First-principles data

Task: estimate the optPBE-vdW result for the (001) surface of IrPTe (P21/c, no. 14) (t_film = 9.1 Å).
Answer: surface formation energy 1.06 J/m²

Task: estimate the HISS result for a freestanding sheet of Sn2ZrS2Se4 (C2/m, no. 12) (1L).
Answer: ionisation energy 6.81 eV

Q: What does HSE06 give for the (010) surface of monoclinic scandium oxide fluoride (t_film = 5.1 Å)?
A: The calculated lowest direct bandgap is 3.529 eV.

Q: What does PBEsol give for the (100) surface of Sn3HgSbAs (P21/m, no. 11) (t_film = 8.7 Å)?
A: The WF is 4.22 eV.

Q: What does r2SCAN give for the (10-10) surface of Cd2Pr (P6/mmm, no. 191) (t_film = 8.8 Å)?
A: The calculated energy band gap is 0.00 eV.

Task: estimate the PBEsol result for the (11-20) surface of Nb3TaC2N2 (P-6m2, no. 187) (t_film = 6.0 Å).
Answer: density of states within about 0.2 eV of the Fermi energy 0.602 states/eV per atom

Q: What does WC give for LaRh2Si2N (I4/mmm)?
A: The calculated energy band gap is 0.00 eV.

Q: What does HSE06 give for Pd substituting for Pt (next to 6 Bi) in Pt2Bi3Te (P-3) (1 in 12) (remark: doubtful)?
A: The density of states within about 0.4 eV of the Fermi energy is 0.376 states/eV per atom.